Within ωB97X-D3(BJ), gaseous Ir(NH2)3⁺ (doublet, cation of: triamidoiridium) is found to have a Hirshfeld charge of the iridium atom of 0.67 e, a net charge of each amido ligand from Hirshfeld population analysis of 0.11 e, a Hirshfeld spin population on the Ir atom of 0.96 and an integrated Hirshfeld spin density on each amido ligand of 0.01.

A vacancy on In's site in zinc-blende InP (space group F-43m) (charge -3, no free-carrier scattering, 1e20 defects/cm³) was studied in PBEsol (partly with r2SCAN force constants) + T-matrix and Boltzmann transport (remark: the same calculation in r2SCAN missed its lab check on dopants that give free carriers; the defect's scattering is probably a little low; the change in the bonds probably reaches beyond the atoms calculated; from a small supercell, whose images affect the defect strongly; a lower structure may have been missed; this charge state may not be the stable one), where its phonon thermal conductivity at room temperature with mean free paths limited to 20 nm by boundary scattering equals 2.51 W m-1 K-1, its phonon thermal conductivity at room temperature with mean free paths limited to 100 nm by boundary scattering equals 4.16 W m-1 K-1 and its phonon thermal conductivity at room temperature with mean free paths limited to 1000 nm by boundary scattering equals 6.71 W m-1 K-1.